Computed values

Within TASK on r2SCAN+rVV10 geometries, 2H-MoTe2:Ru (P63/mmc, [Ru] = 5.4×10²⁰ cm⁻³, 4.17% of Mo sites) (bulk, supercell with neutral dopants, fixed undoped r2SCAN+rVV10 lattice, Wyckoff site symmetry mm2, spin-orbit coupling omitted) (remark: not checked against measurements; another form is close in energy, and other methods may prefer it) is found to have an energy of the conduction valley at K relative to the band edge in the undoped host of 0.027 eV, a doping-induced change in the energy of the K electron valley above the conduction band edge of 0.006 eV, an E_VBM − E_v(K) in the undoped host of 0.040 eV and a doped-minus-undoped depth of the valence valley at K below the valence band edge of 0.001 eV. Within LAK on r2SCAN geometries, a Ga atom (neighbours O at 1.85, 1.91 and 1.92 Å; nearest metal Zn at 2.86 Å; 1.73 Å from the defect) with the most spin in its sphere at an O vacancy with two H 2.3 and 2.4 Å away (charge +1; as H2; the missing O was bonded to 3 Ga; the metals nearest to the vacant site are Ga at 1.7 Å, Ga at 2.6 Å, Ga at 2.8 Å, Ga at 2.9 Å and Ga at 3.4 Å) in amorphous Ga-Zn oxide (Ga:Zn = 5:1) (remark: a learned potential made the glass; this form is never the stable one in HSE06) is found to have a site-projected s spin magnetisation (PAW sphere) of 0.207 electrons, an atomic p spin population (PAW sphere) of 0.133 electrons and an on-site d spin population (PAW sphere) of -0.005 electrons.